Crystal & Space group & Theory & Shear modulus [GPa] & Young's modulus [GPa] & Poisson ratio & Density [g/cm³] & Hydrostatic bulk modulus [GPa] & Universal anisotropy index \\
\hline
Pd6AlGe & P4/mmm & r²SCAN & 51.5 & 141 & 0.37 & 10.5 & 179 & 1.4 \\
Mg16GaAl12 & Cm & r²SCAN & 25.4 & 65.9 & 0.30 & 2.29 & 54.6 & 0.49 \\
Ca$_{4}$SiP & P4/mmm, no. 123 & r²SCAN & 27.8 & 68.9 & 0.24 & 2.14 & 43.7 & 0.66 \\
calcium palladium arsenide CaPd$_{4}$As$_{3}$ & P4/mmm, no. 123 & r²SCAN & 29.5 & 81.3 & 0.38 & 7.90 & 112 & 0.58 \\
lanthanum manganese copper phosphide LaMnCuP$_{2}$ & I-4m2, no. 119 & r²SCAN & 41.1 & 107 & 0.30 & 5.91 & 88.2 & 0.59 \\
Zn$_{4}$(P$_{2}$S$_{6}$)$_{3}$ & C2/m, no. 12 & r²SCAN+rVV10 & 9.1 & 23.6 & 0.30 & 2.72 & 17.9 & 7.2 \\
ZrPd2Pt & Cmcm & r²SCAN & 77.9 & 207 & 0.33 & 12.9 & 202 & 0.36 \\
indium monofluoride (InF) & Pbcm, no. 57 & r²SCAN+rVV10 & 9.6 & 24.9 & 0.30 & 5.92 & 20.4 & 4.7 \\